First-principles data

At the DFT-r2SCAN level, the vacancy-In pair (v_O–In_Hf) in baddeleyite-type HfO2 (on the O site with 3 Hf neighbours at a mean 2.08 Å, net spin 0 μB at charge +1 and 1 μB at charge 0) (remark: one charge is never the lowest (negative U); the host also self-traps holes; such energies were too low in their lab check) shows a vertical transition energy for radiative hole capture, initial charge state 0 of 1.62 eV and a vertical photoionization energy for hole emission from charge state +1 of 4.24 eV.